Calculated properties

compound & symmetry & method & ΔH_f [eV atom⁻¹] \\
\hline
tetragonal Na2HgS2 & #139 & r²SCAN & -0.9 \\
monoclinic Cs3MnCl6 & #14 & PBE & -1.6 \\